Computed values

Compound  Symmetry  System  Method  Result
HfSiO₄  #141  Ni at an interstitial site (Niᵢ)  the study of a defect (r²SCAN, against HSE06's band edges)  defect formation energy E_f (EF at midgap, most favorable chemical potentials) 3.61 eV; nickel interstitial defect formation energy relative to the pure element, with the Fermi level at midgap 3.61 eV
LuCuI₄  #7  Te dopant on an I site (Te_I)  the study of a defect (r²SCAN+rVV10, against HSE06's band edges)  defect formation energy E_f (EF at midgap, most favorable chemical potentials) 0.65 eV
Bi₂Ti₂O₇  #46  Li at an interstitial site (Liᵢ)  the study of a defect (r²SCAN, against HSE06's band edges, with one trapped carrier's self-interaction removed)  defect formation energy E_f (EF at midgap, most favorable chemical potentials) 0.63 eV; formation energy of the interstitial with the Fermi level at midgap, referenced to the pure element -1.85 eV
CdGa4S7  C2  P on S's site  the study of a defect (r²SCAN, against HSE06's band edges)  defect formation energy E_f (EF at midgap, most favorable chemical potentials) 1.03 eV
PtMo₂O₈  #13  N dopant on an O site (N_O)  the study of a defect (r²SCAN+rVV10, against HSE06's band edges)  defect formation energy E_f (EF at midgap, most favorable chemical potentials) 2.90 eV
ordered Ga₀.₂Al₀.₈N  #36  Na at an interstitial site (Naᵢ)  the study of a defect (r²SCAN, against HSE06's band edges, with one trapped carrier's self-interaction removed)  defect formation energy E_f (EF at midgap, most favorable chemical potentials) 4.15 eV; sodium interstitial defect formation energy relative to the pure element, with the Fermi level at midgap 4.01 eV
CuCd₂AlTe₄  #121  H at an interstitial site (Hᵢ)  the study of a defect (r²SCAN, against HSE06's band edges)  defect formation energy E_f (EF at midgap, most favorable chemical potentials) 1.87 eV
BaGe₃O₇  #4  H at an interstitial site (Hᵢ)  the study of a defect (r²SCAN, against HSE06's band edges)  defect formation energy E_f (EF at midgap, most favorable chemical potentials) -0.27 eV
Zn₃BePoTe₃  #160  H at an interstitial site (Hᵢ)  the study of a defect (r²SCAN+rVV10, against HSE06's band edges)  defect formation energy E_f (EF at midgap, most favorable chemical potentials) 0.96 eV
B3As2P  Cmc21  interstitial H  the study of a defect (r²SCAN, against HSE06's band edges)  defect formation energy E_f (EF at midgap, most favorable chemical potentials) 2.86 eV
Chevrel-phase MgMo₃Se₄  #2  Se vacancy (V_Se)  the study of a defect (r²SCAN, against HSE06's band edges)  defect formation energy E_f (EF at midgap, most favorable chemical potentials) 2.17 eV
IrSbTe  P213  interstitial H  the study of a defect (r²SCAN+rVV10, against HSE06's band edges)  defect formation energy E_f (EF at midgap, most favorable chemical potentials) 1.13 eV